With SevenNet-l3i5 (machine-learned potential), we obtain for RbCo3O6 (C2/m) a bulk elastic modulus of 53 GPa.
With PET-MAD-S 1.6+D3(BJ) (machine-learned potential), we obtain for ordered Ba0.5Sr0.5TlI3 (R3, #146) a bulk elastic modulus of 15 GPa.
Calculations on BaCaCu8As4 (C2/m) with MACE-MPA-0 (machine-learned potential) yield a bulk elastic modulus of 52 GPa.
With DFT-PBEsol, we obtain for ilmenite ZnSnO3 a bulk elastic modulus of 163 GPa.
Calculations on Zr6NO (R-3, #148) with DFT-r2SCAN yield a bulk elastic modulus of 139 GPa.
With rev-vdW-DF2, we obtain for ordered InSe0.5S0.5 (Cm, #8) a bulk elastic modulus of 31 GPa.
Calculations on ordered Mg1.5Hg0.5Au (P4/mmm, #123) with DFT-r2SCAN yield a bulk elastic modulus of 76 GPa.
Calculations on BaFeRhO6 (P312, #149) (P = 1.5 GPa) with CHGNet 0.3.0 (machine-learned potential) yield a bulk elastic modulus of 75 GPa.
With MACE-MPA-0 (machine-learned potential), we obtain for KLaSn2O6 (P4/mmm, #123) a bulk elastic modulus of 148 GPa.
With PET-MAD-S 1.6 (machine-learned potential), we obtain for In5AlP6 (C2/m, #12) a bulk elastic modulus of 74 GPa.
Calculations on MnRu5Sn6 (C2/m, #12) with SevenNet-l3i5 (machine-learned potential) yield a bulk elastic modulus of 125 GPa.
With Stillinger-Weber (force field), we obtain for Hg3Zn3Se4Te2 (Cm, #8) a bulk elastic modulus of 58 GPa.